crystal, space group, case, theory, remark, result
Ge4SSeTe2, R3m, at 3 GPa, MS2, -, V/N 22 Å³/atom
orthorhombic CoTa₂P, "Amm2, no. 38", -, DFT (PBEsol), -, "density of electronic states g(E) within roughly 0.2 eV on either side of the Fermi level 0.904 states/eV per atom; average Fermi velocity 2.815 10⁵ m/s; shear modulus (VRH average) 86.52 GPa; Young's modulus E in the Hill approximation 232.9 GPa; Drude ħω_p (rms average over x, y and z) 4.142 eV; orientationally averaged ρλ figure of merit 9.384 10⁻¹⁶ Ω m²"
rhombohedral Zn₂Be₃O₅, "R3m, no. 160", -, DFT (r2SCAN), without LO-TO splitting, highest-frequency Γ mode without LO–TO splitting 1044 1/cm
HfTaB4, P6/mmm, -, DFT (PBEsol), -, enthalpy of formation -0.9 eV/atom
NaBaAgGeSe4, I-4, on the lattice of NaBaAgSnSe4, SevenNet-0 (machine-learned potential), -, lowest zone-center optical phonon frequency (negative if imaginary) 29.16 1/cm
triclinic CuZnP₂O₇, "P1, no. 1", -, DFT (r2SCAN), -, lowest zone-center optical phonon frequency (negative if imaginary) 76.74 1/cm
tetragonal strontium selenate, "I4₁/a, no. 88", -1.5% (001) biaxial strain, vdW-DF-cx, -, strain energy 2.952 meV/atom; mean in-plane stress (negative in compression) -2.293 GPa
cubic lanthanum orthoferrite, "Pm3̄m, no. 221", -, DFT (PBEsol), doubtful, lowest zone-center optical phonon frequency (negative if imaginary) 113.3 1/cm